Computed values

crystal	case	functional	remark	result
dissociation of adsorbed CCHCHCHCHC into adsorbed CCHCHCHCC and H on Pt(111)	-	harmonic transition-state theory on r²SCAN+rVV10//rev-vdW-DF2	the same calculation in rev-vdW-DF2 missed its lab check on barriers	log10 of the forward rate constant in s⁻¹ (200 °C) 1.7; log10 of the forward rate constant in s⁻¹ (300 °C) 3.7; log10 of the forward rate constant in s⁻¹ (400 °C) 5.1; log10 of the backward rate constant in s⁻¹ (300 °C, per site at unit coverages) 4.1
the reaction Ti(CH3)2(Cp)* → Ti(CH3)(Cp)* + CH3* on Si/Ti-terminated Ti5Si3(0001)	-	harmonic transition-state theory on optB88-vdW//rev-vdW-DF2	the same calculation in rev-vdW-DF2 missed its lab check on barriers; the program warned about an electronic state; the barrier may be far too high, as the path may not begin at the reactant's lowest pose	log10 of the forward rate constant in s⁻¹ (200 °C) 7.6; log10 of the forward rate constant in s⁻¹ (300 °C) 8.4; log10 of the forward rate constant in s⁻¹ (400 °C) 9.0; log10 of the backward rate constant in s⁻¹ (300 °C, per site at unit coverages) 1.9
scission of surface-bound RhO(CH$_2$CHCHCH$_2$) into surface-bound RhO and CH$_2$CHCHCH$_2$ on Rh(100)	-	harmonic transition-state theory on r²SCAN+rVV10//rev-vdW-DF2	the same calculation in rev-vdW-DF2 missed its lab check on barriers	log10 of the forward rate constant in s⁻¹ (200 °C) 8.7; log10 of the forward rate constant in s⁻¹ (300 °C) 9.4; log10 of the forward rate constant in s⁻¹ (400 °C) 9.9; log10 of the backward rate constant in s⁻¹ (300 °C, per site at unit coverages) 9.1
elementary step Al(CH$_3$CH(CH$_2$)CH$_3$)2(EtCp)(ads) → Al(CH$_3$CH(CH$_2$)CH$_3$)2(ads) + EtCp(ads) on NiAl(100) (Al termination)	-	harmonic transition-state theory on RPBE//rev-vdW-DF2	a bond is so stretched that an adsorbate may be little more than its pieces; an adsorbate's ring lies on the surface, and has nearly left its metal; the path may not begin at the reactant's pose; further bonds break past the saddle	log10 of the forward rate constant in s⁻¹ (200 °C) 7.1; log10 of the forward rate constant in s⁻¹ (300 °C) 8.1; log10 of the forward rate constant in s⁻¹ (400 °C) 8.9
decomposition of Rh(CH$_2$CHCH$_2$)(CO)$_2$* to Rh(CO)$_2$* + CH$_2$CHCH$_2$* on the (110) face of RhAl terminated by both aluminum and rhodium and carrying 15.8 Al adatoms per square nanometer	1.01 nm² cell	harmonic transition-state theory on rev-vdW-DF2	this method missed its lab check on clean surfaces' barriers; the surface itself rearranges; DFT didn't follow the whole path; the saddle is mainly another motion than the bond's breaking; may be too fast, as any rise to the separated fragments isn't counted	log10 of the forward rate constant in s⁻¹ (200 °C) 11.0; log10 of the forward rate constant in s⁻¹ (300 °C) 11.5; log10 of the forward rate constant in s⁻¹ (400 °C) 11.8; log10 of the reaction probability per collision from the gas (300 °C) 0.0
dissociation of one N(CH$_3$)$_2$ ligand from adsorbed Al(N(CH$_3$)$_2$)3, giving Al(N(CH$_3$)$_2$)2* and N(CH$_3$)$_2$*, on Al/Sc-terminated Al$_3$Sc(111) at an I precoverage of 5.4 nm⁻²	2.03 nm² cell	harmonic transition-state theory on RPBE//rev-vdW-DF2	the surface itself rearranges; may be too fast, as any rise to the separated fragments isn't counted; the reactant is unbound in this method, so this means little	log10 of the forward rate constant in s⁻¹ (200 °C) 12.3; log10 of the forward rate constant in s⁻¹ (300 °C) 12.8; log10 of the forward rate constant in s⁻¹ (400 °C) 13.1
reaction Ru(dmbd)(CO)3* → Ru(CO)3* + dmbd* on Al-terminated RuAl(100) precovered with 16.1 H per nm²	1.61 nm² cell, dmbd: 2,3-dimethylbutadiene	harmonic transition-state theory on rev-vdW-DF2	this method missed its lab check on clean surfaces' barriers; DFT didn't follow the whole path; may be too fast, as any rise to the separated fragments isn't counted	log10 of the forward rate constant in s⁻¹ (200 °C) 9.6; log10 of the forward rate constant in s⁻¹ (300 °C) 10.1; log10 of the forward rate constant in s⁻¹ (400 °C) 10.5; log10 of the reaction probability per collision from the gas (300 °C, if the layer doesn't block it) 0.0
the reaction SiH3N(CH3)2* → SiH2N(CH3)2* + H* on Co/Si-terminated CoSi(100) precovered with 3.4 N(CH3)2 per nm²	1.17 nm² cell	harmonic transition-state theory on r²SCAN+rVV10//rev-vdW-DF2	the same calculation in rev-vdW-DF2 missed its lab check on clean surfaces' barriers; the layer rearranges into a higher form than its reference, and a lower one may exist; it may split as it lands; the slab's lower magnetic state isn't used; may be too fast, as any rise to the separated fragments isn't counted	log10 of the forward rate constant in s⁻¹ (200 °C) 12.8; log10 of the forward rate constant in s⁻¹ (300 °C) 12.8; log10 of the forward rate constant in s⁻¹ (400 °C) 12.9
reaction MoH2Cp2* + H* → MoHCp2* + H2* on Mo(321) precovered with 10.8 H per nm²	1.67 nm² cell	harmonic transition-state theory on r²SCAN+rVV10//rev-vdW-DF2	the same calculation in rev-vdW-DF2 missed its lab check on clean surfaces' barriers; an adsorbate's ring lies on the surface, and has nearly left its metal; the barrier may be too high, as the path starts above the reactants' lowest state; may be too fast, as any rise to the separated fragments isn't counted	log10 of the forward rate constant in s⁻¹ (200 °C, per site at unit coverages) -12.5; log10 of the forward rate constant in s⁻¹ (300 °C, per site at unit coverages) -8.0; log10 of the forward rate constant in s⁻¹ (400 °C, per site at unit coverages) -4.8
Ta(CH$_3$OH)(CH$_3$O)$_3$(NH$_2$)* → Ta(CH$_3$O)$_3$(NH$_2$)* + CH$_3$OH* on TaN(10$\bar{1}$1) (ε phase, N-term.)	-	harmonic transition-state theory on r²SCAN+rVV10//rev-vdW-DF2	the same calculation in rev-vdW-DF2 missed its lab check on barriers	log10 of the forward rate constant in s⁻¹ (200 °C) 9.0; log10 of the forward rate constant in s⁻¹ (300 °C) 9.8; log10 of the forward rate constant in s⁻¹ (400 °C) 10.4; log10 of the backward rate constant in s⁻¹ (300 °C, per site at unit coverages) 0.5
reaction Ir(Cp)* → Ir* + (Cp)* on Ir(100)	-	harmonic transition-state theory on rev-vdW-DF2	this method missed its lab check on barriers; DFT didn't follow the whole path	log10 of the forward rate constant in s⁻¹ (200 °C) -3.2; log10 of the forward rate constant in s⁻¹ (300 °C) -0.8; log10 of the forward rate constant in s⁻¹ (400 °C) 1.0; log10 of the backward rate constant in s⁻¹ (300 °C, per site at unit coverages) -1.7
the reaction AlH3(N(CH3)3)* → AlH2(N(CH3)3)* + H* on Ru(0001) precovered with 5.9 Cl per nm²	1.02 nm² cell	harmonic transition-state theory on RPBE//rev-vdW-DF2	no saddle, as the path falls straight to the products; may be too fast, as any rise to the separated fragments isn't counted	log10 of the forward rate constant in s⁻¹ (200 °C) 12.5; log10 of the forward rate constant in s⁻¹ (300 °C) 12.4; log10 of the forward rate constant in s⁻¹ (400 °C) 12.4; log10 of the reaction probability per collision from the gas (300 °C, if the layer doesn't block it) 0.0
MoO$_2$Br$_2$* + SiH$_3$* → MoO$_2$Br* + SiH$_3$Br* over the Mo/Si-terminated (110) surface of the tetragonal polymorph of MoSi$_2$	-	harmonic transition-state theory on RPBE//rev-vdW-DF2	close to its periodic image, so may depend on the cell's size	log10 of the forward rate constant in s⁻¹ (200 °C, per site at unit coverages) 7.0; log10 of the forward rate constant in s⁻¹ (300 °C, per site at unit coverages) 8.2; log10 of the forward rate constant in s⁻¹ (400 °C, per site at unit coverages) 9.0; log10 of the backward rate constant in s⁻¹ (300 °C, per site at unit coverages) 8.3
the reaction HCO* → CO* + H* on Hf/N-terminated HfN(100)	-	harmonic transition-state theory on r²SCAN+rVV10//rev-vdW-DF2	the same calculation in rev-vdW-DF2 missed its lab check on barriers; no saddle was found on the path	log10 of the forward rate constant in s⁻¹ (200 °C) 5.6; log10 of the forward rate constant in s⁻¹ (300 °C) 7.2; log10 of the forward rate constant in s⁻¹ (400 °C) 8.3; log10 of the backward rate constant in s⁻¹ (300 °C, per site at unit coverages) 7.7
reaction CO* → C* + O* on Al/Co-terminated CoAl(110) precovered with 6.6 AlCl per nm²	0.91 nm² cell	harmonic transition-state theory on r²SCAN+rVV10//rev-vdW-DF2	the same calculation in rev-vdW-DF2 missed its lab check on clean surfaces' barriers; the slab's lower magnetic state isn't used	log10 of the forward rate constant in s⁻¹ (200 °C) -10.0; log10 of the forward rate constant in s⁻¹ (300 °C) -6.1; log10 of the forward rate constant in s⁻¹ (400 °C) -3.5; log10 of the backward rate constant in s⁻¹ (300 °C, per site at unit coverages) -1.3
dissociation of NbI$_5$* into NbI$_4$* and I* on the Si-terminated NbSi$_2$(10$\bar{1}$2) surface precovered with 13.7 Si atoms/nm²	1.53 nm² cell	harmonic transition-state theory on rev-vdW-DF2	this method missed its lab check on clean surfaces' barriers; the surface itself rearranges; the layer has a lower arrangement that the search missed; the barrier may be too high, as the path starts above the reactants' lowest state; no saddle was found on the path; may be too fast, as any rise to the separated fragments isn't counted	log10 of the forward rate constant in s⁻¹ (200 °C) 10.4; log10 of the forward rate constant in s⁻¹ (300 °C) 11.1; log10 of the forward rate constant in s⁻¹ (400 °C) 11.6
reaction Ti(CH3CH(CH3)O)4* → Ti(CH3CH(CH3)O)3(CH3C(CH3)O)* + H* on Si-terminated C54-TiSi2(111) precovered with 2.8 CH3CH(CH3)O per nm²	1.82 nm² cell	harmonic transition-state theory on optB88-vdW//rev-vdW-DF2	the same calculation in rev-vdW-DF2 missed its lab check on clean surfaces' barriers; the surface itself rearranges; the search may have missed a lower arrangement of the layer; may be too fast, as any rise to the separated fragments isn't counted	log10 of the forward rate constant in s⁻¹ (200 °C) -3.8; log10 of the forward rate constant in s⁻¹ (300 °C) -1.0; log10 of the forward rate constant in s⁻¹ (400 °C) 0.9; log10 of the reaction probability per collision from the gas (300 °C, if the layer doesn't block it) -8.7
reaction Al(N(CH3)2)(Me-amd)* → Al(N(CH3)2)* + Me-amd* on Al/Cu-terminated θ-CuAl2(101)	Me-amd: N,N'-dimethylacetamidinate	harmonic transition-state theory on rev-vdW-DF2	this method missed its lab check on barriers; the saddle has no imaginary mode on a rigid slab	log10 of the forward rate constant in s⁻¹ (200 °C) 0.5; log10 of the forward rate constant in s⁻¹ (300 °C) 2.3; log10 of the forward rate constant in s⁻¹ (400 °C) 3.5; log10 of the backward rate constant in s⁻¹ (300 °C, per site at unit coverages) 7.1
reaction Al(CH3CH(CH2)CH3)2(N(CH3)2)* → Al(CH3CH(CH2)CH3)2* + N(CH3)2* on Al-terminated D023-ZrAl3(110)	-	harmonic transition-state theory on r²SCAN+rVV10//rev-vdW-DF2	the same calculation in rev-vdW-DF2 missed its lab check on barriers	log10 of the forward rate constant in s⁻¹ (200 °C) 8.1; log10 of the forward rate constant in s⁻¹ (300 °C) 9.0; log10 of the forward rate constant in s⁻¹ (400 °C) 9.6; log10 of the backward rate constant in s⁻¹ (300 °C, per site at unit coverages) 4.8; log10 of the reaction probability per collision from the gas (300 °C) 0.0
reaction Co(acac)2* → Co(acac)* + acac* on Si-terminated CoSi2(111) precovered with 4.7 I per nm²	1.49 nm² cell, acac: acetylacetonate	harmonic transition-state theory on rev-vdW-DF2	this method missed its lab check on clean surfaces' barriers; getting through the layer probably has a higher barrier; may be too fast, as any rise to the separated fragments isn't counted	log10 of the forward rate constant in s⁻¹ (200 °C) 11.2; log10 of the forward rate constant in s⁻¹ (300 °C) 11.4; log10 of the forward rate constant in s⁻¹ (400 °C) 11.5; log10 of the reaction probability per collision from the gas (300 °C, if the layer doesn't block it) -0.2
the reaction SiH2I2* → SiH2I* + I* on Si-terminated tetragonal WSi2(112) precovered with 6.4 Br per nm²	1.24 nm² cell	harmonic transition-state theory on RPBE//rev-vdW-DF2	the surface itself rearranges; the layer has a lower arrangement that the search missed; the layer rearranges into a higher form than its reference, and a lower one may exist; the reactant is unbound in this method, so this means little	log10 of the forward rate constant in s⁻¹ (200 °C) -18.9; log10 of the forward rate constant in s⁻¹ (300 °C) -13.5; log10 of the forward rate constant in s⁻¹ (400 °C) -9.7
reaction Pt(CH3)2(CO)2* → Pt(CH3)2(CO)* + CO* on Si-terminated PtSi(011) (axes b < a < c) precovered with 3.8 CH3 per nm²	1.58 nm² cell	harmonic transition-state theory on optB88-vdW//rev-vdW-DF2	the same calculation in rev-vdW-DF2 missed its lab check on clean surfaces' barriers; may be too fast, as any rise to the separated fragments isn't counted	log10 of the forward rate constant in s⁻¹ (200 °C) 11.5; log10 of the forward rate constant in s⁻¹ (300 °C) 11.8; log10 of the forward rate constant in s⁻¹ (400 °C) 12.1; log10 of the reaction probability per collision from the gas (300 °C, if the layer doesn't block it) 0.0
reaction Al(CH$_3$CH(CH$_2$)CH$_3$)2(EtCp)* → Al(CH$_3$CH(CH$_2$)CH$_3$)(EtCp)* + CH$_3$CH(CH$_2$)CH$_3$* on Al/Ir-terminated IrAl(110)	-	harmonic transition-state theory on optB88-vdW//rev-vdW-DF2	the same calculation in rev-vdW-DF2 missed its lab check on barriers; an adsorbate's ring lies on the surface, and has nearly left its metal; only an estimate, as no saddle converged	log10 of the forward rate constant in s⁻¹ (200 °C) 7.5; log10 of the forward rate constant in s⁻¹ (300 °C) 8.6; log10 of the forward rate constant in s⁻¹ (400 °C) 9.3; log10 of the backward rate constant in s⁻¹ (300 °C, per site at unit coverages) 4.2
reaction Ni(CO)* → Ni* + CO* on Ni-terminated δ-Ni2Si(100) (axes b < a < c) precovered with 15.3 Si per nm²	1.05 nm² cell	harmonic transition-state theory on r²SCAN+rVV10//rev-vdW-DF2	the same calculation in rev-vdW-DF2 missed its lab check on clean surfaces' barriers; the barrier may be far too high, as the path may not begin at the reactant's lowest pose	log10 of the forward rate constant in s⁻¹ (200 °C) 2.4; log10 of the forward rate constant in s⁻¹ (300 °C) 4.2; log10 of the forward rate constant in s⁻¹ (400 °C) 5.4
Mo(NH3)(CO)5* → Mo(CO)5* + NH3* on the Mo/N-terminated β-Mo2N(001) surface	-	harmonic transition-state theory on rev-vdW-DF2	this method missed its lab check on barriers; only an estimate, as no saddle converged; further bonds break past the saddle	log10 of the forward rate constant in s⁻¹ (200 °C) 3.0; log10 of the forward rate constant in s⁻¹ (300 °C) 4.9; log10 of the forward rate constant in s⁻¹ (400 °C) 6.2
CH$_2$C(CH$_2$)N* → CH$_2$C(CH)N* + H* on the Ni/Si-terminated NiSi(010) surface (lattice parameters b < a < c)	-	harmonic transition-state theory on r²SCAN+rVV10//rev-vdW-DF2	the same calculation in rev-vdW-DF2 missed its lab check on barriers; the surface itself rearranges	log10 of the forward rate constant in s⁻¹ (200 °C) 1.2; log10 of the forward rate constant in s⁻¹ (300 °C) 3.2; log10 of the forward rate constant in s⁻¹ (400 °C) 4.7; log10 of the backward rate constant in s⁻¹ (300 °C, per site at unit coverages) 6.7
the reaction SiHCl3* → SiCl3* + H* on Si-terminated Mo3Si(110) precovered with 3.0 CO per nm²	1.35 nm² cell	harmonic transition-state theory on r²SCAN+rVV10//rev-vdW-DF2	the same calculation in rev-vdW-DF2 missed its lab check on clean surfaces' barriers; may be too fast, as any rise to the separated fragments isn't counted	log10 of the forward rate constant in s⁻¹ (200 °C) 11.4; log10 of the forward rate constant in s⁻¹ (300 °C) 11.5; log10 of the forward rate constant in s⁻¹ (400 °C) 11.6
reaction Ru(Me-amd)2(CO)2* + H* → Ru(Me-amd)(CO)2* + HMe-amd* on Ru/Si-terminated CsCl-type RuSi(110)	HMe-amd: N,N'-dimethylacetamidine, Me-amd: N,N'-dimethylacetamidinate	harmonic transition-state theory on RPBE//rev-vdW-DF2	the saddle is only one stage's, and another may be higher; the barrier may be far too high, as the path may not begin at the reactant's lowest pose; DFT didn't follow the whole path	log10 of the forward rate constant in s⁻¹ (200 °C, per site at unit coverages) 13.0; log10 of the forward rate constant in s⁻¹ (300 °C, per site at unit coverages) 13.1; log10 of the forward rate constant in s⁻¹ (400 °C, per site at unit coverages) 13.1; log10 of the backward rate constant in s⁻¹ (300 °C, per site at unit coverages) -4.7
reaction SiH3CH3* → CH3* + SiH3* on Si-terminated TaSi2(10-12) precovered with 7.9 CH3 per nm²	1.53 nm² cell	harmonic transition-state theory on RPBE//rev-vdW-DF2	the surface itself rearranges; the layer rearranges into a lower form than its reference; an adsorbed state may be short-lived; the layer has a lower arrangement that the search missed; the barrier may be too high, as the path starts above the reactants' lowest state; counts from the reactant's rearranged layer; the top may be too high, as its layer is in a higher form than the reactant's; further bonds break past the saddle; the reactant is unbound in this method, so this means little	log10 of the forward rate constant in s⁻¹ (200 °C) -12.2; log10 of the forward rate constant in s⁻¹ (300 °C) -7.9; log10 of the forward rate constant in s⁻¹ (400 °C) -4.8
CHCC* → CCC* + H* on the Si-terminated Mo$_5$Si$_3$(110) surface	-	harmonic transition-state theory on RPBE//rev-vdW-DF2	-	log10 of the forward rate constant in s⁻¹ (200 °C) 2.5; log10 of the forward rate constant in s⁻¹ (300 °C) 4.3; log10 of the forward rate constant in s⁻¹ (400 °C) 5.6; log10 of the backward rate constant in s⁻¹ (300 °C, per site at unit coverages) 3.3
the reaction Ni(CH2CHCH2)* → Ni(CH2CHCH)* + H* on Ni(111)	-	harmonic transition-state theory on rev-vdW-DF2	this method missed its lab check on barriers	log10 of the forward rate constant in s⁻¹ (200 °C) 7.7; log10 of the forward rate constant in s⁻¹ (300 °C) 8.5; log10 of the forward rate constant in s⁻¹ (400 °C) 9.0; log10 of the backward rate constant in s⁻¹ (300 °C, per site at unit coverages) 7.5
the reaction W(CO)4* → W(CO)3* + CO* on W(110)	-	harmonic transition-state theory on optB88-vdW//rev-vdW-DF2	the same calculation in rev-vdW-DF2 missed its lab check on barriers; a ligand is bound by another atom than usual	log10 of the forward rate constant in s⁻¹ (200 °C) 5.1